RbBe2BO3F2 (No. 155) / DFT (PBE) / unit cell dimension a: 4.475 Å / cell parameter along the c axis: 20.52 Å; vs lab value: a = 4.434, c = 19.758 Å (R32, single crystal, X-ray diffraction)